First-principles data

HSE06 + spin-orbit coupling run on SrMgCr₂O₈ (P-3m1), n-type carriers (remark: The electrons are so heavy that they may hop rather than move in bands, which the calculation assumes) finished: Seebeck coefficient at 300 K and a carrier concentration of 1e+18 cm⁻³ = -786 μV/K, Seebeck coefficient at 300 K and a carrier concentration of 1e+19 cm⁻³ = -587 μV/K, Seebeck coefficient at 300 K and a carrier concentration of 1e+20 cm⁻³ = -389 μV/K, Seebeck coefficient at 300 K and a carrier concentration of 1e+21 cm⁻³ = -190 μV/K